Calculated properties

| crystal | theory | remark | log10 of the apparent diffusivity in m²/s |
|---|---|---|---|
| H in Rh with 10 ppm of Ir impurities (−1.5 GPa, 175 °C) | PBE with harmonic transition-state theory and trapping | positive pressure is hydrostatic tension | -11.90 |